r²SCAN predicts that Ta2O3 (#148) has a shear modulus of 77 GPa and a Young's modulus of 199 GPa.
r²SCAN predicts that Rh2FeAl (#123) has a shear modulus of 98 GPa and a Young's modulus of 255 GPa.